Q: What does DFT (r2SCAN) give for Al1 As3 Bi3 In5 (space group P3m1, #156) (-3% uniaxial strain along [11-20])?
A: The volume is 31.9 Å³ per atom.